DFT results

1. CoNi₄MgO₈ (P1̄): r2SCAN+U conduction-band effective mass at 3° from [011̄] 0.75 m₀, conduction-band effective mass at 20° from [111] 0.99 m₀, effective mass mn* for electrons 20° away from the a axis 1.0 m₀
2. CoZnAc₂O₆ (R3̄): r2SCAN+U me* in the ab plane 0.77 m₀, electron m* (∥ c) 0.71 m₀
3. UMgK₂S₄ (P2/m): r2SCAN+rVV10 effective mass mn* for electrons 2° away from the a axis 2.1 m₀, electron effective mass along [010] 2.5 m₀
4. KZrHP₂O₈ (P2/c): r2SCAN effective mass of electrons along the crystallographic a axis 1.2 m₀, electron effective mass along [010] 2.1 m₀, me* (⊥ ab) 40 m₀
5. InCl2F (Immm): r2SCAN+rVV10 effective mass of electrons along the crystallographic a axis 0.32 m₀, electron m* (∥ c) 0.52 m₀, electron effective mass along [010] 0.53 m₀
6. AgTl₃K₂Br₆ (C2/m): r2SCAN+rVV10 effective mass mn* for electrons 4° away from the a axis 0.34 m₀, electron effective mass along [010] 0.35 m₀, me* at 4° from the ab-plane normal 0.48 m₀
7. PdCuLiO₄ (Imma): r2SCAN effective mass of electrons along the crystallographic a axis 3.1 m₀, electron effective mass along [010] 9.4 m₀, electron m* (∥ c) 12 m₀
8. CH₄O₂N₂ (P2₁2₁2₁): r2SCAN+rVV10 effective mass of electrons along the crystallographic a axis 1.6 m₀, electron effective mass along [010] 3.5 m₀, electron m* (∥ c) 3.8 m₀
9. TiAs₂O₇ (P2₁/c): r2SCAN effective mass mn* for electrons 3° away from the a axis 1.6 m₀, electron effective mass along [010] 6.9 m₀, me* at 3° from the ab-plane normal 7.2 m₀
10. Ag₃At₂Cl (Imm2): r2SCAN+rVV10 electron effective mass along [010] 0.14 m₀, electron m* (∥ c) 0.14 m₀, effective mass of electrons along the crystallographic a axis 0.15 m₀
11. Cs3BaSr2Cl9 (P-3m1): r2SCAN+rVV10 me* in the ab plane 0.48 m₀, electron m* (∥ c) 0.45 m₀
12. Ca₃P₂O₈ (P2₁/c): r2SCAN me* at 7° from the ab-plane normal 0.55 m₀, effective mass mn* for electrons 7° away from the a axis 0.63 m₀, electron effective mass along [010] 0.64 m₀
13. MgAg₃K₃Br₈ (R3̄m): r2SCAN+rVV10 me* in the ab plane 0.32 m₀, electron m* (∥ c) 0.36 m₀
14. Ag₂B₄O₇ (P1̄): r2SCAN me* at 4° from the ab-plane normal 0.62 m₀, effective mass mn* for electrons 7° away from the a axis 0.64 m₀, effective electron mass along a direction 6° from [010] 0.71 m₀
15. V2O3F (Amm2): r2SCAN+U electron effective mass along [010] 0.78 m₀, effective mass of electrons along the crystallographic a axis 2.6 m₀, electron m* (∥ c) 11 m₀
16. TlNaI₂ (R3̄m): r2SCAN+rVV10 me* in the ab plane 0.61 m₀, electron m* (∥ c) 0.34 m₀
17. ZnPo (P6₃mc): r2SCAN+rVV10 me* in the ab plane 0.021 m₀, electron m* (∥ c) 0.025 m₀
18. Zn₂AgNaF₆ (C2/c): r2SCAN conduction-band effective mass at 4° from [101] 0.51 m₀, electron effective mass along [010] 0.53 m₀, me* (26° from [001]) 0.55 m₀
19. TaRb₃Cl₂F₆ (C2/m): r2SCAN electron m* (∥ c) 12 m₀
20. RuKCs₂O₄ (I4̄): r2SCAN me* in the ab plane 20 m₀, electron m* (∥ c) 18 m₀
21. SnBiSbO₆ (P312): r2SCAN me* in the ab plane 0.40 m₀, electron m* (∥ c) 0.74 m₀
22. Cs3CdMn2Cl9 (P-3m1): r2SCAN+U+rVV10 me* in the ab plane 0.36 m₀, electron m* (∥ c) 0.42 m₀
23. AlSe (P6̄m2): r2SCAN+rVV10 me* in the ab plane 0.49 m₀, electron m* (∥ c) 1.5 m₀
24. V₂TiSrO₈ (C2/m): r2SCAN electron effective mass along [010] 0.73 m₀, electron effective mass perpendicular to the bc plane 1.2 m₀, electron m* (∥ c) 7.7 m₀